Simulation summary

| compound | symmetry | system | theory | theoretical E$_g$^dir [eV] | experiment |
|---|---|---|---|---|---|
| α-rhombohedral elemental boron | - | [1$\bar{1}$00]–[0001] shear strain: +3.6% | DFT-r2SCAN | 2.023 | B (amorphous): smallest direct gap 2.08 eV (298 K, onset of direct absorption, tentative assignment, 0.37 um film, optical absorption) |
| GeTiO$_3$ | Pm$\bar{3}$m | - | WC | 2.083 | - |